Calculated properties

formula & symmetry & system & theory & result \\
\hline
PtPdTe2Se2 & P2, #3 & 2/2 superlattice & AM05 & volume 22.7 Å³/atom \\
WAl5 & P6322, #182 & - & LDA (VWN) & density of states within about 0.4 eV of the Fermi level 0.176 states/eV per atom \\